DFT results

| Formula | Case | Functional | Remark | Result |
|---|---|---|---|---|
| amorphous 3:2:1 indium-gallium-zinc oxide | O atom (bonded to 1 In and 2 Ga; to 2 In and 2 Ga without the defect; 2.20 Å from the defect) at interstitial H (charge -1; as a hydroxyl; nearest metals Zn at 2.4 Å, Zn at 2.6 Å, Ga at 2.7 Å, In at 2.7 Å and In at 3.0 Å) | LAK on r2SCAN geometries | such values missed their lab check; a learned potential made the glass; metals trap two of the electrons, and in HSE06 such forms are almost never as stable as charge +1; includes a lasting rearrangement of the glass | quadrupole coupling C_Q of ¹⁷O 4.13 MHz |
| amorphous 5:1:3 indium-gallium-zinc oxide | O atom (bonded to 1 In, 1 Ga and 1 Zn at 1.84 to 2.33 Å), undefected host, quenched structure no. 5 | HSE06 on r2SCAN geometries | such values missed their lab check; a learned potential made the glass | quadrupole coupling C_Q of ¹⁷O 4.09 MHz |
| amorphous In-Ga-O with In:Ga = 2:1 | O atom (bonded to 3 In and 1 Ga at 1.86 to 2.37 Å), undefected host, quenched structure no. 8 | HSE06 on r2SCAN geometries | such values missed their lab check; a learned potential made the glass | quadrupole coupling C_Q of ¹⁷O -2.69 MHz |
| amorphous Ga2O3 (a-Ga2O3) | O atom (bonded to 3 Ga; 3.50 Å from the defect) at an O vacancy (charge +2; the missing O was bonded to 3 Ga; nearest metals Ga at 1.8 Å, Ga at 2.1 Å, Ga at 2.4 Å, Ga at 2.8 Å and Ga at 3.3 Å) | LAK on r2SCAN geometries | such values missed their lab check; a learned potential made the glass; the structure isn't a minimum in HSE06; includes a lasting rearrangement of the glass | quadrupole coupling C_Q of ¹⁷O 5.55 MHz |
| amorphous Ga-Zn oxide (Ga:Zn = 1:1) | O atom (bonded to 2 Ga and 2 Zn; to 2 Ga and 1 Zn without the defect; 2.50 Å from the defect) at an O vacancy with one H 2.2 Å away (charge -1; as H on metal; the missing O was bonded to 1 Ga and 3 Zn; the metals nearest to the vacant site are Ga at 1.5 Å, Zn at 1.7 Å, Zn at 1.8 Å, Zn at 2.0 Å and Ga at 3.3 Å) | HSE06 on r2SCAN geometries | such values missed their lab check; a learned potential made the glass; metals trap two of the electrons | quadrupole coupling C_Q of ¹⁷O 5.14 MHz |
| amorphous In-Ga-O with In:Ga = 1:5 | O atom (bonded to 1 In and 2 Ga; to 1 In and 3 Ga without the defect; 3.32 Å from the defect) at an O vacancy (charge +2; the missing O was bonded to 3 Ga; nearest metals Ga at 2.1 Å, Ga at 2.3 Å, Ga at 2.7 Å, Ga at 2.7 Å and Ga at 3.8 Å) | LAK on r2SCAN geometries | such values missed their lab check; a learned potential made the glass | quadrupole coupling C_Q of ¹⁷O 3.79 MHz |
| amorphous In-Zn-O with In:Zn = 2:1 | O atom (bonded to 3 In and 1 Zn; to 4 In and 1 Zn without the defect; 2.49 Å from the defect) at an O vacancy (charge +2; the missing O was bonded to 3 In and 1 Zn; nearest metals In at 2.0 Å, Zn at 2.4 Å, In at 2.5 Å, In at 2.6 Å and Zn at 3.2 Å) | DFT-r2SCAN | such values missed their lab check; a learned potential made the glass | quadrupole coupling C_Q of ¹⁷O -1.80 MHz; field-gradient asymmetry η 0.56 |
| amorphous 1:4:1 indium-gallium-zinc oxide | O atom (bonded to 3 Ga; 3.29 Å from the defect) at an O vacancy holding two H (charge +2; as one H on metal and a hydroxyl; the missing O was bonded to 2 Ga and 1 Zn; nearest metals Ga at 1.9 Å, Ga at 2.2 Å, Zn at 2.6 Å, Ga at 3.0 Å and Ga at 3.6 Å) | LAK on r2SCAN geometries | such values missed their lab check; a learned potential made the glass | quadrupole coupling C_Q of ¹⁷O 5.80 MHz |
| amorphous In-Zn-O with In:Zn = 1:3 | O atom (bonded to 2 In and 2 Zn; 3.82 Å from the defect) at an O vacancy holding one H (charge -1; as H on metal; the missing O was bonded to 1 In and 3 Zn; nearest metals Zn at 1.5 Å, Zn at 1.9 Å, In at 2.2 Å, Zn at 2.7 Å and Zn at 2.9 Å) | LAK on r2SCAN geometries | such values missed their lab check; a learned potential made the glass; it may ionize in a larger cell; metals trap two of the electrons, and in HSE06 such forms are almost never as stable as charge +1 | quadrupole coupling C_Q of ¹⁷O 1.35 MHz |
| amorphous 2:3:1 indium-gallium-zinc oxide | O atom (neighbours Ga at 1.89 Å (which has 4 O), Ga at 1.97 Å (4 O), In at 2.20 Å (5 O); 1.97 Å from the defect) at an O vacancy (charge +2; the missing O was bonded to 1 In and 2 Ga; nearest metals Ga at 2.0 Å, In at 2.0 Å, Ga at 3.0 Å, Ga at 3.1 Å and Ga at 3.5 Å) | LAK on r2SCAN geometries | such values missed their lab check; a learned potential made the glass; the sign means little, as η is near 1 | quadrupole coupling C_Q of ¹⁷O 5.55 MHz; field-gradient asymmetry η 0.93 |
| low-density non-crystalline InGaZnO4 (mass density 4.75 g/cm³) | O atom (bonded to 1 In and 2 Ga; 3.71 Å from the defect) at an O vacancy holding two H (charge 0; as two H on metals; the missing O was bonded to 2 In, 1 Ga and 1 Zn; nearest metals In at 2.0 Å, Ga at 2.3 Å, Zn at 2.6 Å, In at 2.6 Å and Zn at 3.5 Å) | DFT-r2SCAN | such values missed their lab check; a learned potential made the glass; includes a lasting rearrangement of the glass | quadrupole coupling C_Q of ¹⁷O 4.92 MHz; field-gradient asymmetry η 0.48 |
| amorphous 2:1:1 indium-gallium-zinc oxide | O atom (bonded to 3 In and 1 Ga; 3.30 Å from the defect) at an O vacancy holding two H (charge 0; as two H on metals; the missing O was bonded to 1 In, 2 Ga and 1 Zn; nearest metals Ga at 1.7 Å, Zn at 1.8 Å, In at 2.2 Å, Ga at 3.1 Å and In at 3.7 Å) | HSE06 on r2SCAN geometries | such values missed their lab check; a learned potential made the glass | quadrupole coupling C_Q of ¹⁷O -3.95 MHz |
| amorphous Ga-Zn-O with Ga:Zn = 2:1 | O atom (bonded to 3 Ga; 2.71 Å from the defect) at an O vacancy holding two H (charge 0; as two H on metals; the missing O was bonded to 2 Ga and 1 Zn; nearest metals Ga at 1.7 Å, Ga at 1.9 Å, Zn at 2.0 Å, Zn at 3.0 Å and Ga at 3.1 Å) | HSE06 on r2SCAN geometries | such values missed their lab check; a learned potential made the glass | quadrupole coupling C_Q of ¹⁷O 5.43 MHz |
| amorphous In-Ga-O with In:Ga = 1:2 | O atom (bonded to 3 Ga; 2.88 Å from the defect) at an O vacancy holding one H (charge -1; as H on metal; the missing O was bonded to 3 Ga; nearest metals Ga at 1.9 Å, Ga at 2.1 Å, Ga at 2.4 Å, Ga at 2.7 Å and Ga at 3.4 Å) | LAK on r2SCAN geometries | such values missed their lab check; a learned potential made the glass; it may ionize in a larger cell; metals trap two of the electrons, and in HSE06 such forms are almost never as stable as charge +1 | quadrupole coupling C_Q of ¹⁷O 5.31 MHz |
| amorphous In-Zn-O with In:Zn = 5:1 | O atom (bonded to 3 In and 1 Zn; 2.83 Å from the defect) at an O vacancy with one H 2.8 Å away (charge -1; as H on metal; the missing O was bonded to 3 In; the metals nearest to the vacant site are In at 1.5 Å, In at 1.9 Å, In at 2.3 Å, In at 2.8 Å and In at 3.4 Å) | DFT-r2SCAN | such values missed their lab check; a learned potential made the glass; metals trap two of the electrons, and in HSE06 such forms are almost never as stable as charge +1 | quadrupole coupling C_Q of ¹⁷O -2.20 MHz; field-gradient asymmetry η 0.85 |
| amorphous In-Zn-O with In:Zn = 1:5 | O atom (bonded to 1 In and 3 Zn; 4.00 Å from the defect) at interstitial H (charge -1; as a hydroxyl; nearest metals Zn at 2.3 Å, Zn at 2.5 Å, Zn at 2.5 Å, Zn at 2.5 Å and In at 2.8 Å) | LAK on r2SCAN geometries | such values missed their lab check; a learned potential made the glass; it may ionize in a larger cell; metals trap two of the electrons, and in HSE06 such forms are almost never as stable as charge +1; includes a lasting rearrangement of the glass | quadrupole coupling C_Q of ¹⁷O -1.72 MHz |
| amorphous In-Ga-O with In:Ga = 3:1 | O atom (bonded to 3 In and 1 Ga at 2.00 to 2.26 Å), undefected host, quenched structure no. 5 | HSE06 on r2SCAN geometries | such values missed their lab check; a learned potential made the glass | quadrupole coupling C_Q of ¹⁷O -0.69 MHz |
| amorphous 2:1:2 indium-gallium-zinc oxide | O atom (bonded to 2 In and 1 Zn; 3.69 Å from the defect) at an O vacancy (charge +2; the missing O was bonded to 3 In and 1 Zn; nearest metals Zn at 2.0 Å, In at 2.2 Å, In at 2.6 Å, Zn at 2.8 Å and In at 3.2 Å) | HSE06 on r2SCAN geometries | such values missed their lab check; a learned potential made the glass; the sign means little, as η is near 1 | quadrupole coupling C_Q of ¹⁷O -4.10 MHz |
| amorphous In-Ga-O with In:Ga = 1:1 | O atom (bonded to 1 In and 2 Ga; 3.69 Å from the defect) at interstitial H (charge +1; as a hydroxyl; nearest metals Ga at 2.3 Å, Ga at 2.4 Å, Ga at 2.7 Å, Ga at 2.8 Å and In at 2.9 Å) | HSE06 on r2SCAN geometries | such values missed their lab check; a learned potential made the glass | quadrupole coupling C_Q of ¹⁷O 5.55 MHz |
| amorphous 2:1:3 indium-gallium-zinc oxide | O atom (bonded to 2 In, 1 Ga and 1 Zn; 3.87 Å from the defect) at interstitial H (charge -1; as H on metal; nearest metals In at 1.9 Å, In at 2.5 Å, In at 2.5 Å, Zn at 2.5 Å and Ga at 2.7 Å) | DFT-r2SCAN | such values missed their lab check; a learned potential made the glass; usually not the lowest form at this charge | quadrupole coupling C_Q of ¹⁷O 3.33 MHz; field-gradient asymmetry η 0.65 |
| amorphous 3:1:2 indium-gallium-zinc oxide | O atom (bonded to 2 In and 1 Zn; 3.38 Å from the defect) at interstitial H (charge -1; as a hydroxyl; nearest metals Ga at 2.6 Å, In at 2.7 Å, In at 2.7 Å, Zn at 2.8 Å and Zn at 2.8 Å) | LAK on r2SCAN geometries | such values missed their lab check; a learned potential made the glass; metals trap two of the electrons, and in HSE06 such forms are almost never as stable as charge +1; includes a lasting rearrangement of the glass | quadrupole coupling C_Q of ¹⁷O 4.46 MHz |
| amorphous Ga-Zn-O with Ga:Zn = 5:1 | O atom (bonded to 2 Ga and 1 Zn; 3.33 Å from the defect) at an O vacancy holding one H (charge -1; as H on metal; the missing O was bonded to 3 Ga; nearest metals Ga at 1.9 Å, Ga at 2.0 Å, Ga at 2.5 Å, Ga at 2.9 Å and Zn at 3.0 Å) | DFT-r2SCAN | such values missed their lab check; a learned potential made the glass; metals trap two of the electrons; includes a lasting rearrangement of the glass | quadrupole coupling C_Q of ¹⁷O 5.64 MHz; field-gradient asymmetry η 0.24 |
| amorphous 1:1:4 indium-gallium-zinc oxide | O atom (neighbours Ga at 1.94 Å (which has 4 O), Ga at 1.94 Å (4 O), Zn at 2.06 Å (4 O), In at 2.25 Å (5 O); 3.15 Å from the defect) at an O vacancy holding two H (charge 0; as two H on metals; the missing O was bonded to 2 In and 2 Zn; nearest metals In at 2.0 Å, Zn at 2.1 Å, Zn at 2.2 Å, In at 2.9 Å and Ga at 3.1 Å) | DFT-r2SCAN | such values missed their lab check; a learned potential made the glass | quadrupole coupling C_Q of ¹⁷O -2.50 MHz; field-gradient asymmetry η 0.54 |
| amorphous 1:2:1 indium-gallium-zinc oxide | O atom (bonded to 1 In and 2 Ga; 2.86 Å from the defect) at interstitial H (charge -1; as a hydroxyl; nearest metals Ga at 2.2 Å, Zn at 2.4 Å, Zn at 2.5 Å, Ga at 2.5 Å and Zn at 2.6 Å) | LAK on r2SCAN geometries | such values missed their lab check; a learned potential made the glass; metals trap two of the electrons, and in HSE06 such forms are almost never as stable as charge +1; includes a lasting rearrangement of the glass | quadrupole coupling C_Q of ¹⁷O 5.27 MHz |